{"compound": "KNN", "space_group": "R3", "method": "DFT (PBE)", "E_mix (ref. NaNbO₃ and KNbO₃, both R3̄) [meV atom⁻¹]": 14.16}